Computed values

PET-OMat-S (machine-learned potential) gives a 2D form of BiSbI6 (remark: doubtful: the cell and its end members may not have kept one structure) an enthalpy of mixing from the two-dimensional end members BiI3 and SbI3 of the same structure type of 0.407 meV per atom.